First-principles data

When σ-AlTa2 (space group P42/mnm) (+1.2% biaxial strain in the (001) plane) is calculated with r²SCAN, the density of states within about 0.4 eV of the Fermi level is 0.588 states/eV per atom, the energy relative to the unstrained cell is 5.384 meV/atom and the mean in-plane stress, positive in tension is 4.257 GPa. We ran PBEsol on CoScBC (space group Pmc21) and found that its density of states within about 0.4 eV of the Fermi level is 0.628 states/eV per atom. When Sn6Cu3Ni2Co (space group P3m1) (on the lattice of CoAu2Cu3Sn6) is calculated with PBEsol, the density of states within about 0.4 eV of the Fermi level is 0.575 states/eV per atom. When TiMnCo4Sn2 (space group P4/nmm) is calculated with PBEsol, the density of states within about 0.4 eV of the Fermi level is 0.490 states/eV per atom, the spin polarisation near the Fermi level is 28.50 % and the largest spin moment on one atom is 3.277 μB. We ran HSE06 on Co6NiTa2Si2 (space group P3m1) and found that its density of states within about 0.4 eV of the Fermi level is 0.415 states/eV per atom. We ran TASK on BiPb4SbBr2 (space group P-1) and found that its density of states within about 0.4 eV of the Fermi level is 0.159 states/eV per atom. When Ba2MnNiAs2N (space group P1) (spins 120° spiral) is calculated with r²SCAN, the density of states within about 0.4 eV of the Fermi level is 0.380 states/eV per atom and the largest spin moment on one atom is 2.663 μB. When Pt3ZrTeSe7 (space group P3m1) (-1.5% uniaxial strain along [11-20]) is calculated with r2SCAN+D3(BJ), the density of states within about 0.4 eV of the Fermi level is 0.195 states/eV per atom, the energy relative to the unstrained cell is 1.844 meV/atom and the uniaxial stress, positive in tension is -1.770 GPa. We ran HSE12 on Pt5Co6Ir (space group Cmmm) and found that its density of states within about 0.4 eV of the Fermi level is 0.318 states/eV per atom, its spin polarisation near the Fermi level is -31.35 % and its largest spin moment on one atom is 2.554 μB. When Sn3Si5C6Ge2 (space group P3m1) (+0.8% biaxial strain in the (0001) plane) is calculated with r²SCAN, the density of states within about 0.4 eV of the Fermi level is 0.107 states/eV per atom. When SnHfTe4 (space group P-3m1) is calculated with LDA, the density of states within about 0.4 eV of the Fermi level is 0.396 states/eV per atom. When Ga2InSb3As6 (space group P3m1) is calculated with LAK, the density of states within about 0.4 eV of the Fermi level is 0.297 states/eV per atom. When Al4Pt6CaSr (space group P6/mmm) (on the lattice of SrCaPt6Ga4) is calculated with HSE06 (remark: doubtful), the density of states within about 0.4 eV of the Fermi level is 0.208 states/eV per atom. We ran PBEsol on Ruddlesden–Popper V2Sr3O7 (+3.6% uniaxial strain along [100], other dimensions held) and found that its density of states within about 0.4 eV of the Fermi level is 0.331 states/eV per atom, its spin polarisation near the Fermi level is 4.05 % and its largest spin moment on one atom is 0.082 μB. When SnP2 (space group Pa-3) is calculated with HSEsol, the density of states within about 0.4 eV of the Fermi level is 0.155 states/eV per atom. We ran MS-B86bl on SnZn8Sr4GeSi6 (space group I-42m) (at 5 GPa) and found that its density of states within about 0.4 eV of the Fermi level is 0.167 states/eV per atom. When Al3Cu8CoTi4 (space group P4/mmm) (at 8 GPa) is calculated with LDA, the density of states within about 0.4 eV of the Fermi level is 0.845 states/eV per atom, the spin polarisation near the Fermi level is -11.68 % and the largest spin moment on one atom is 1.106 μB. When Ga3FeMn2 (space group P4/mmm) (on the lattice of Mn2FeAl3) is calculated with PBEsol, the density of states within about 0.4 eV of the Fermi level is 0.845 states/eV per atom and the largest spin moment on one atom is 2.123 μB. When Bi10NbHfLa6 (space group P-31m) is calculated with PBEsol, the density of states within about 0.4 eV of the Fermi level is 0.499 states/eV per atom. We ran r2SCAN+rVV10 on WNiSe4 (space group P2/c) (+1.5% uniaxial strain along [100]) and found that its density of states within about 0.4 eV of the Fermi level is 0.611 states/eV per atom, its energy relative to the unstrained cell is 1.116 meV/atom and its uniaxial stress, positive in tension is 1.364 GPa. When V4SeTe7 (space group P3m1) is calculated with r2SCAN+rVV10, the density of states within about 0.4 eV of the Fermi level is 0.298 states/eV per atom, the spin polarisation near the Fermi level is 38.95 % and the largest spin moment on one atom is 1.290 μB. When W3Zn3O8 (space group R-3m) is calculated with LDA, the density of states within about 0.4 eV of the Fermi level is 0.283 states/eV per atom. When Sc4PAsBi2 (space group Imma) (C2/m order with 62% unlike pairs) is calculated with LDA, the density of states within about 0.4 eV of the Fermi level is 0.264 states/eV per atom. We ran HSE06 on Mo5Ge3 (space group I4/mcm) (-2.25% uniaxial strain along [110], other dimensions held) and found that its density of states within about 0.4 eV of the Fermi level is 0.491 states/eV per atom. We ran LDA on TaCu3 (space group Pmmn) and found that its density of states within about 0.4 eV of the Fermi level is 0.351 states/eV per atom. When Os7W6 (space group R-3m) is calculated with PBEsol, the density of states within about 0.4 eV of the Fermi level is 0.829 states/eV per atom. When Pd6Ta7 (space group R-3m) is calculated with optB88-vdW, the density of states within about 0.4 eV of the Fermi level is 0.896 states/eV per atom. When VNiO4 (space group P2/c) (-2.25% uniaxial strain along [010]) is calculated with r²SCAN, the density of states within about 0.4 eV of the Fermi level is 0.271 states/eV per atom, the spin polarisation near the Fermi level is 80.82 %, the largest spin moment on one atom is 0.896 μB, the energy relative to the unstrained cell is 3.248 meV/atom and the uniaxial stress, positive in tension is -5.260 GPa. When PdV (space group P4/mmm) is calculated with r²SCAN, the density of states within about 0.4 eV of the Fermi level is 0.938 states/eV per atom. We ran PBEsol on Al6CuRu2 (space group C2/c) (-1.5% uniaxial strain along [010]) and found that its density of states within about 0.4 eV of the Fermi level is 0.470 states/eV per atom, its energy relative to the unstrained cell is 0.948 meV/atom and its uniaxial stress, positive in tension is -1.040 GPa. We ran PBEsol on InAl2Fe9 (space group P-3m1) and found that its density of states within about 0.4 eV of the Fermi level is 0.701 states/eV per atom, its spin polarisation near the Fermi level is -30.78 % and its largest spin moment on one atom is 2.380 μB. We ran r²SCAN on Sn8Ge3Si5 (space group Pm) and found that its density of states within about 0.4 eV of the Fermi level is 0.092 states/eV per atom.